Calculated properties

SrCaAu2Bi2 (space group P3m1), 2 + 2 superlattice; DFT-PBEsol; ΔEf -0.73 eV per atom
Li3AgH4Se2S2 (space group No. 1), superlattice period 1 + 1; DFT-HSE06; calculated bandgap energy 3.61 eV